{"compound": "BaCu3Sb2", "space_group": "C2/m", "method": "r2SCAN meta-GGA", "remark": "elastically unstable", "single-crystal elastic constant C44 [GPa]": 17.1, "single-crystal elastic constant C55 [GPa]": 31.5, "single-crystal elastic constant C66 [GPa]": 15.1, "single-crystal elastic constant C15 [GPa]": -16.5, "single-crystal elastic constant C25 [GPa]": 2.0, "single-crystal elastic constant C35 [GPa]": 5.9}